Computed values

We ran DFT-LDA on Ga3PAs2 (I-4m2) and found that its computed smallest direct gap is 0.927 eV.
We ran hybrid DFT (HSE06) on an isolated sheet of SnScSbSe4 and found that its computed smallest direct gap is 1.053 eV.
When tausonite (TiSrO3) (uniaxial strain ∥ [001]: -1%) is calculated with B3LYP, the computed smallest direct gap is 3.912 eV. As measured, unstrained TiSrO3 (Pm-3m) has a smallest direct gap of 3.74 eV (photoelectrolysis quantum efficiency).
We ran GW (G₀W₀@PBE) on MoWSe2Te2 (P3m1) (P = 1.5 GPa) (remark: doubtful) and found that its computed smallest direct gap is 1.601 eV.
We ran PBE+D3(BJ) on MgSnO2 (P4mm) and found that its computed smallest direct gap is 1.957 eV.
We ran HSE06@PBE on HfO2 (P42/nmc) (P = 5 GPa) and found that its computed smallest direct gap is 6.559 eV. Experimentally, HfO2 (phase not stated) at ambient pressure has a smallest direct gap of 5.9 eV.
We ran hybrid DFT (HSE06) on NbTaY2O8 (C2) and found that its computed smallest direct gap is 5.490 eV.
When rutile GeO2 is calculated with HSE06@PBE, the computed smallest direct gap is 2.958 eV. When it is measured, the band gap is 4.68 eV (rutile).